First-principles data

1. InGaAlSb₂As (Pm, No. 6): DFT-PBEsol energy of mixing from InGaAlAs3 and InGaAlSb3 in the Pm structure 29.63 meV/atom